First-principles data

Task: estimate the HISS result for indium substituting for hafnium near the interface of amorphous HfO2 on amorphous In3GaZn2O8 (site in the amorphous HfO2 film, 0.7 Å off interface 2, CN = 8 (O)) (remark: one site in one model; includes a wider rearrangement of the stack; involves a charge at which the stack's own anions bond to each other; the same calculation in HSE06 missed its lab check).
Answer: transition level above valence band of amorphous In3GaZn2O8 (+1/-1) 1.54 eV